Calculated properties

Q: What does DFT-LDA give for a 2D sheet of Ta3S5Te (biaxial in-plane strain ε = +2%) (remark: doubtful)?
A: The work function is 5.44 eV.

Q: What does GGA-PBEsol give for NbVO4 (space group I-4m2, #119) (+0.5% equibiaxial strain in (100))?
A: The density of states within about 0.2 eV of the Fermi level is 0.572 states/eV per atom, the spin polarisation near the Fermi level is 89.67 %, the largest spin moment on one atom is 1.656 μB, the energy relative to the unstrained cell is 0.280 meV/atom and the mean in-plane stress, positive in tension is 1.174 GPa.

Task: estimate the GGA-PBEsol result for a 2D sheet of TiS2 (titanium disulphide).
Answer: lattice constant a 3.289 Å, mean distance to the nearest neighbour 2.424 Å and height between the outermost atoms 3.014 Å

Task: estimate the HSE06@PBE result for Hg3S2Se (space group C2, #5) (+2% equibiaxial strain in (001)).
Answer: calculated band gap 1.71 eV

Q: What does BLYP+D3 give for GaInSb2 (space group P3m1, #156)?
A: The bulk modulus is 40 GPa.

Task: estimate the GGA-PBE result for Nd2FeO4 (space group I4/mmm).
Answer: volume 13.0 Å³ per atom

Task: estimate the GGA-PBEsol result for AlGaLu2O6 (space group R3, #146).
Answer: energy of formation -3.07 eV per atom

Task: estimate the GGA-PBE result for FeSc3Si2 (space group Pnma, #62).
Answer: volume 17.6 Å³ per atom

Q: What does GGA-PBEsol give for NiO (nickelous oxide) (space group R-3m, #166) (-1.2% [0001] uniaxial strain)?
A: The mean transverse strain is 0.458 %.

Task: estimate the GGA-PBEsol result for AlInPAs (space group R3m, #160).
Answer: energy of formation -0.33 eV per atom

Q: What does GGA-PBE give for SrCu2Ga (space group R-3m) (-0.5% uniaxial strain along [0001])?
A: The density of states within about 0.2 eV of the Fermi level is 0.483 states/eV per atom and the mean Fermi velocity is 6.246 10⁵ m/s.

Q: What does rigid-ion Morse (force field) give for Ti3Sr2BaO9 (space group P-3m1, #164) ((0001) in-plane biaxial strain of +1%, no out-of-plane cell relaxation)?
A: The energy relative to the unstrained cell is 3.207 meV/atom and the mean in-plane stress, positive in tension is 4.015 GPa.

Task: estimate the r²SCAN result for IrCoRuSi6 (space group Imm2, #44).
Answer: density of states within about 0.2 eV of the Fermi level 0.315 states/eV per atom

Task: estimate the EAM (force field) result for Co3Pd (space group P-6m2).
Answer: bulk modulus 178 GPa

Q: What does HSE06@PBE give for Ta3SbO10 (space group Pm, #6) (+1.5% [010] uniaxial strain)?
A: The calculated band gap is 2.43 eV.

Task: estimate the PBE+U result for Co2CuBa2O5 (space group Immm, #71).
Answer: volume 14.2 Å³ per atom